Computed values

AuC2NiV4 in P-6m2, no. 187 was studied in r²SCAN, where its ħω_p (intraband, unscreened) equals 3.39 eV, its minimum unscreened ħω_p over polarizations equals 3.21 eV, its energy of the lowest-lying plasmon equals 12.07 eV, its fraction of incident sunlight absorbed by an opaque specimen equals 39 %, its daylight transmittance of a 10 nm film equals 16 % and its width of the hyperbolic frequency range equals 0.00 eV.